BrCl4CsLi4 in Amm2, #38 by r2SCAN, for one domain at 0 K -> magnitude of d33 along [001] 21.4 pC/N
Cs2O2 in Immm, #71 by DFT-HSE06 -> calculated Eg 3.23 eV